Simulation summary

* brownmillerite-type Ca2Co2O5 in Ima2: r2SCAN+U absolute DOS spin polarization at EF 79 %
* LaHg2 in P6/mmm: r2SCAN meta-GGA absolute DOS spin polarization at EF 24 %, energy gain of the FM state over the most stable alternative spin configuration 8 meV per magnetic atom
* LaHf4Zn8 in P6/mmm: r2SCAN meta-GGA (remark: the magnetic order is undecided) absolute DOS spin polarization at EF 16 %, energy gain of the FM state over the most stable alternative spin configuration 4 meV per magnetic atom
* Fe2Ir3Al in P-3m1: r2SCAN meta-GGA absolute DOS spin polarization at EF 32 %, energy gain of the FM state over the most stable alternative spin configuration -69.5 meV per magnetic atom
* U2AsSe in C2/c: r2SCAN+rVV10 absolute DOS spin polarization at EF 24 %
* Ti3Pd2In3 in P-62m: DFT (PBE) absolute DOS spin polarization at EF 3 %
* UNCl in R-3m: r2SCAN+rVV10 (remark: the magnetic order is undecided) absolute DOS spin polarization at EF 100 %, energy gain of the FM state over the most stable alternative spin configuration 0.3 meV per magnetic atom
* 2H-TaTe2: r2SCAN+rVV10 absolute DOS spin polarization at EF 0.0 %
* Na5Bi4Se9 in C2/m: r2SCAN+rVV10 (remark: the magnetic order is undecided) absolute DOS spin polarization at EF 11 %, energy gain of the FM state over the most stable alternative spin configuration 2 meV per magnetic atom
* VOCl in Pmmn: DFT (PBE) absolute DOS spin polarization at EF 100 %
* Hf3Fe2Si3 in Cmcm: r2SCAN meta-GGA absolute DOS spin polarization at EF 6 %
* GdPd3 in Pm-3m: r2SCAN meta-GGA absolute DOS spin polarization at EF 0.0 %
* UPtAs in P6_3/mmc: r2SCAN meta-GGA absolute DOS spin polarization at EF 52 %
* CoFe2Se4 in C2/m: r2SCAN meta-GGA (remark: the magnetic order is undecided) absolute DOS spin polarization at EF 34 %
* Li2Gd3Mg13Ru2 in P4/mmm: r2SCAN meta-GGA absolute DOS spin polarization at EF 0.0 %
* CeFeSi-type GdTiGe: r2SCAN meta-GGA absolute DOS spin polarization at EF 22 %
* MnRhP in P-62m: r2SCAN meta-GGA absolute DOS spin polarization at EF 44 %
* Ba3FeN3 in P6_3/m: r2SCAN meta-GGA absolute DOS spin polarization at EF 0.0 %